First-principles data

We ran DFT (PBEsol) on the band of the Si-H stretch of SiH bonded to three Si (2 modes per cell) at the reacting site after the step Si-H* + Si(nPr)Cl3 → Si-Si(nPr)Cl2* + HCl on H-terminated Si(100)-(2×1) (one H per dimer atom) (in-plane cell area of 1.2 nm²) (remark: not checked against measurements; the product may have lower forms; rough, from few k-points) and found that its infrared intensity (per cell, summed over both in-plane directions) is 33 km/mol.

When the band of the Si-O stretch of O bonded to Hf and Si (mixed with the symmetric Hf-O stretch of O bonded to Hf and Si; motion of the slab's own bonds; the higher in wavenumber of 2 such; one mode per cell) at the reacting site before the step O-H* + (O)2HfCl2* → (O)3HfCl* + HCl (earlier: HfCl4 binds at O-H and loses Cl as HCl, then the grafted group loses Cl as HCl to another O-H) on amorphous SiO2 surface with 4.1 OH groups per nm² (in-plane cell area of 1.5 nm²) is calculated with DFT (PBEsol) (remark: not checked against measurements; one small patch, and a learned potential made the glass; rough, from few k-points), the infrared intensity (per cell, summed over both in-plane directions) is 290 km/mol.

When the band of the symmetric C-H stretch of CH3 bonded to Si (2 modes per cell) at the reacting site after the step N-H* + SiMe3(NMe2) → N-SiMe2(NMe2)* + CH4 on β-Si3N4(0001) with 6.0 NH2 and 6.0 NH per nm² (1.5 nm² cell) is calculated with r2SCAN+rVV10 (remark: not checked against measurements; the product may have lower forms), the infrared intensity (per cell, field normal to the surface) is 5.9 km/mol.